{"formula": "chalcopyrite ZnGeAs2", "sg": "I-42d", "case": "Pb atom occupying a Ge lattice site (Pb_Ge), 1 in 10", "xc": "r2SCAN0", "theoretical largest E_g near the Fermi energy [eV]": 1.808, "theoretical E_gap (HOMO-LUMO) [eV]": 1.808, "lab value": "undoped ZnGeAs2 (I-42d): band gap 1.15 eV"}
{"formula": "hexagonal Hf2ZnC", "sg": "P63/mmc", "case": "P atom occupying a C lattice site (P_C), 1 in 8", "xc": "vdW-DF-cx", "average DOS within approximately ±0.4 eV of the Fermi level [states/eV per atom]": 0.603}
{"formula": "tetragonal Sr3MgIn2", "sg": "P4/mmm", "case": "(110) face, 11.5 Å film", "xc": "DFT (PBEsol)", "theoretical band gap [eV]": 0.0}
{"formula": "cubic ScAuZnIn", "sg": "F-43m", "case": "(110) face, 4.7 Å film", "xc": "DFT (PBEsol)", "remark": "doubtful", "average DOS within approximately ±0.2 eV of the Fermi level [states/eV per atom]": 0.694}
{"formula": "triclinic In4GaBAs6", "sg": "P1", "xc": "HISS+SOC", "theoretical largest E_g near the Fermi energy [eV]": 0.512, "theoretical E_gap (HOMO-LUMO) [eV]": 0.512}
{"formula": "MoIr3", "sg": "P63/mmc", "xc": "mBEEF", "remark": "doubtful: it includes the strain energy of another functional's geometry", "E_form [eV per atom]": -0.3}
{"formula": "hexagonal CoCu2", "sg": "P-6m2", "xc": "DFT (PBEsol)", "remark": "without LO-TO splitting", "highest optical phonon frequency at Γ [cm⁻¹]": 277}
{"formula": "Ta2Fe3Sn", "sg": "P63/mmc", "xc": "DFT (PBEsol)", "average DOS within approximately ±0.4 eV of the Fermi level [states/eV per atom]": 1.006, "spin polarization near E_F [%]": 3.02, "maximum local spin moment [μB]": 1.570}
{"formula": "triclinic NaInP", "sg": "P-1", "xc": "DFT (r2SCAN)", "compression modulus [GPa]": 35}
{"formula": "rhombohedral Ca2LaN2", "sg": "R-3m", "case": "neutral La vacancy defect (Vac_La), 35-atom cell", "xc": "HSE06+D3(BJ)", "average DOS within approximately ±0.4 eV of the Fermi level [states/eV per atom]": 0.150}
{"formula": "rhombohedral NaYSSe", "sg": "R3m", "case": "(11-20) face, 8.0 Å film", "xc": "r2SCAN+D3(BJ)-ATM", "valence band maximum below the vacuum level [eV]": 5.1}
{"formula": "TiAu3Zn3", "sg": "R-3", "case": "(10-11) surface, 11.0 Å film", "xc": "hybrid DFT (HSE06)", "magnetic moment per atom [μB per atom]": 0.1}
{"formula": "tetragonal CaIr2Zn4", "sg": "I4/mmm", "xc": "DFT (PBEsol)", "theoretical band gap [eV]": 0.0}
{"formula": "monoclinic Sc3Zn4Al2", "sg": "C2/m", "xc": "HSE03", "average DOS within approximately ±0.2 eV of the Fermi level [states/eV per atom]": 0.552}
{"formula": "cubic Ti2CoCu", "sg": "Fm-3m", "xc": "SG4", "average DOS within approximately ±0.4 eV of the Fermi level [states/eV per atom]": 1.189}
{"formula": "monoclinic Na2LaSbTeS3", "sg": "Pm", "xc": "DFT (PBEsol)", "remark": "doubtful: the cell and its end members may not have kept one structure", "ΔH_mix relative to Na2LaSbTe4 (P2/m) and Na2LaSbS4 (P2/m) [meV per atom]": 2.498}
{"formula": "trigonal Ba3P2O2Se6", "sg": "P-3m1", "xc": "DFT (r2SCAN)", "mean atomic volume [Å^3/atom]": 28}
{"formula": "YAl", "sg": "Cmcm", "case": "(001) surface, 8.8 Å film", "xc": "hybrid DFT (HSE06)", "theoretical band gap [eV]": 0.0}
{"formula": "Sb2Se2Te", "sg": "R-3m", "case": "Ge substituting for Te, 1 in 7", "xc": "HSE06+D3(BJ)", "remark": "doubtful: the k-mesh, or the interpolation on it, may be too coarse", "theoretical largest E_g near the Fermi energy [eV]": 0.491}
{"formula": "Y7Au2Te2", "sg": "Imm2", "xc": "r2SCAN+SOC", "average DOS within approximately ±0.4 eV of the Fermi level [states/eV per atom]": 0.832}
{"formula": "V2Mn3Al", "sg": "P4/mmm", "case": "(110) surface, 8.1 Å film", "xc": "MACE-MPA-0 (machine-learned potential)", "γ_surf [J m⁻²]": 2.3}
{"formula": "Ni3Sn2", "sg": "R-3m", "case": "(10-11) surface, 4.4 Å film", "xc": "DFT (LDA)", "average DOS within approximately ±0.2 eV of the Fermi level [states/eV per atom]": 1.092}
{"formula": "orthorhombic Ca2Ni2GaC", "sg": "Immm", "case": "neutral Ca self-interstitial (Ca_i), 24-atom cell, from the pure elements", "xc": "hybrid DFT (HSE06)", "remark": "doubtful: it includes the strain energy of another functional's geometry", "formation energy E_f [eV]": 2.6}
{"formula": "rhombohedral TaNb4VN6", "sg": "R3", "case": "neutral vanadium on the Ta site, 48-atom cell", "xc": "DFT (r2SCAN)", "mean outward displacement of first-shell atoms from the defect site [angstrom]": -0.025, "largest displacement of a host atom [angstrom]": 0.034}
{"formula": "trigonal Pd3Au4AgSn8", "sg": "P-3m1", "case": "Ga atom occupying a Sn lattice site (Ga_Sn) (site 4 of 4), 1 in 24", "xc": "DFT (r2SCAN)", "average DOS within approximately ±0.4 eV of the Fermi level [states/eV per atom]": 0.355}
{"formula": "monoclinic CrPd2Au6", "sg": "C2/m", "case": "(001) face, 12.1 Å film", "xc": "DFT (PBEsol)", "remark": "not the ground state", "electron work function [eV]": 5.2}
{"formula": "Pb4Sn2S3Se3", "sg": "Cm", "case": "Tl substituting for Pb (site 1 of 4), 25% Tl", "xc": "hybrid DFT (HSE06)", "theoretical E_gap (HOMO-LUMO) [eV]": 0.000}
{"formula": "TiMo2NbSe8", "sg": "Pmm2", "case": "Cl substituting for Se (next to 1 Mo and 2 Ti), 1 in 16", "xc": "rev-vdW-DF2", "average DOS within approximately ±0.4 eV of the Fermi level [states/eV per atom]": 0.557}
{"formula": "trigonal Si2Te3", "sg": "P-31m", "xc": "hybrid DFT (HSE06)", "remark": "doubtful: it includes the strain energy of another functional's geometry", "E_form [eV per atom]": 0.0, "lab value": "Si2Te3 (P-31c): formation enthalpy -18.6 kcal/mol (298 K)"}
{"formula": "monoclinic ZrTa7Al4C4", "sg": "Cm", "xc": "DFT (PBEsol)", "E_form [eV per atom]": -0.6}
{"formula": "tetragonal TaVMn2Ir2Al2", "sg": "P-4m2", "case": "neutral Mn on the Ta site (Mn_Ta), 32-atom cell", "xc": "PBEsol+DMFT", "largest long-lived d-shell local moment in the paramagnetic state [μB]": 3.068, "largest instantaneous d-electron local moment [μB]": 3.340}
{"formula": "monoclinic Hf2CuGe", "sg": "P21/m", "case": "(010) face, 5.6 Å film", "xc": "DFT (PBEsol)", "electron work function [eV]": 3.9}